Ca + Zn system (two neutral atoms in free space), lowest electronic state found, head-on collision, by centre-of-mass energy | scalar-relativistic Hartree-Fock (remark: not checked against measurements) | closest-approach distance at 1000 eV 0.517 angstrom | closest-approach distance at 3000 eV 0.3483 angstrom